First-principles data

A (11-20)-oriented film of MgCu2Se2 (ca. 8 Å thick, in the ordered crystal's own setting) was studied in mBEEF, where its EA equals 3.96 eV.
Within vdW-DF3-opt1, a (11-20) slab of LiNbO3-type magnesium titanate (7.6 Å thick film) is found to have an EA of 4.04 eV.
Within LDA, a (0 1 0) slab of orthorhombic CaAs2 in No. 62 (9.4 Å thick film) is found to have an EA of 3.42 eV.
A (0 1 0) slab of monoclinic Rb2HOBr in No. 11 (8.8 Å thick film) was studied in HSE06, where its EA equals 1.21 eV.
Within r2SCAN+rVV10, a (1 1 0) slab of cubic Rb3CoH6 in No. 225 (11.9 Å thick film) is found to have an EA of 1.23 eV.
A (1 0 0) slab of tetragonal CdZn3O4 in No. 121 (7.0 Å thick film) was studied in HSEsol, where its EA equals 5.98 eV.
Within HSE06, a (1 0 0) slab of tetragonal K3InBr4 in No. 139 (9.8 Å thick film) is found to have an EA of 1.68 eV.
A nanosheet of Ge2S3Se was studied in LDA, where its EA equals 6.03 eV.
Within HSE06, the (101) surface of Ra2TeF2 in I4/mmm (8.5 Å film) is found to have an EA of 0.83 eV.
A (1 0 0) slab of tetragonal SnGeSi4 in No. 119 (6.0 Å thick hydrogen-passivated film) was studied in PBEsol, where its EA equals 3.52 eV.
A nanosheet of orthorhombic vanadium oxydifluoride (VOF2) in No. 44 (3-layer-thick film) was studied in HSE06+D3, where its EA equals 5.35 eV.
Within HSE06, the (010) surface of BaZnO2 in Pna21 (7.3 Å film) is found to have an EA of 1.33 eV.
Within r2SCAN+rVV10, a (0 1 0) slab of monoclinic BaPbHgO2Br2 in No. 8 (4.1 Å thick film) is found to have an EA of 2.59 eV.
A (1 0 0) slab of monoclinic Ga4AlN3P2 in No. 5 (15.4 Å thick film) was studied in optB88-vdW, where its EA equals 4.95 eV.
A (0 0 1) slab of tetragonal VNbO4 in No. 88 (5.1 Å thick film) was studied in HISS, where its EA equals 4.05 eV.
Within SCAN+rVV10, a (11-20) slab of trigonal InB2P2As in No. 156 (5.2 Å thick film) is found to have an EA of 4.51 eV.
Within r2SCAN, the (010) surface of MgZnS2 in Pnma (9.1 Å film) is found to have an EA of 3.14 eV.
Within BLYP, a nanosheet of gallium selenide (GaSe) is found to have an EA of 3.65 eV.
Within r2SCAN+D4, a (1 0 0) slab of tetragonal AgGa2AsSe2 in No. 119 (4.0 Å thick film) is found to have an EA of 4.13 eV.
A (0 0 1) slab of monoclinic CuBiO3 in No. 14 (16.7 Å thick film) was studied in HSE06, where its EA equals 4.42 eV.
A Ga-for-B substitution in a sheet of AgBSe2 (site fraction 1/8) was studied in HSE06 (remark: doubtful), where its EA equals 3.60 eV.
A (1 0 0) slab of tetragonal SrTe2 in No. 140 (6.9 Å thick film) was studied in r2SCAN, where its EA equals 3.85 eV.
Within r2SCAN+rVV10, a sheet of Mg2MnI6 in P-31m (2 layers) is found to have an EA of 3.46 eV.
A neutral vacancy on the Rh sublattice in a sheet of RhPoBr (supercell of 36 atoms) was studied in LDA, where its EA equals 4.90 eV.